Sc4Hf2TlIn (P4/mmm) | DFT (r2SCAN) | density of states within about 0.4 eV of the Fermi level 0.947 states/eV per atom
Y2HfScZn12 (P-6m2) | OFR2 | density of states within about 0.4 eV of the Fermi level 0.446 states/eV per atom
Ti6W5Ru (#71) | DFT (LDA) | density of states within about 0.4 eV of the Fermi level 1.281 states/eV per atom
Zr5Se8 (#166) | WC | density of states within about 0.4 eV of the Fermi level 0.433 states/eV per atom
V3CoNi3Si5 (#160) | BEEF-vdW | density of states within about 0.4 eV of the Fermi level 0.523 states/eV per atom | spin polarisation near the Fermi level 0.38 % | largest spin moment on one atom 0.625 μB
ScMn2B6 (Immm), no spin | DFT (PBEsol) | density of states within about 0.4 eV of the Fermi level 0.472 states/eV per atom | energy relative to the ferromagnetic start 15.01 meV per Mn atom
Sr2YO3 (#164), ordered, space group P3m1, 17% unlike pairs | DFT (PBEsol) | density of states within about 0.4 eV of the Fermi level 0.197 states/eV per atom | energy relative to the P-3m1 order with 33% unlike pairs 13.01 meV/atom
W3VS8 (#187) | LDA (VWN) | density of states within about 0.4 eV of the Fermi level 0.216 states/eV per atom | spin polarisation near the Fermi level -2.32 % | largest spin moment on one atom 0.261 μB
ZrNbIr10 (C2/m) | hybrid DFT (HSE06) | density of states within about 0.4 eV of the Fermi level 0.515 states/eV per atom
Nb4W2Si3Ge (#8) | hybrid DFT (HSE06) | density of states within about 0.4 eV of the Fermi level 0.456 states/eV per atom
La3CdO4 (#166), cell fixed to that of Cm3CdO4 | LDA+U | density of states within about 0.4 eV of the Fermi level 0.328 states/eV per atom
Fe2Co2Cu5Au3 (#8) | optB88-vdW | density of states within about 0.4 eV of the Fermi level 0.632 states/eV per atom | spin polarisation near the Fermi level -52.13 % | largest spin moment on one atom 2.746 μB